Computed values

When TiRh2Al3 (P4/mmm) (+1.5% biaxial strain in the (001) plane, other dimensions held) is calculated with HISS, the calculated band gap is 0.00 eV.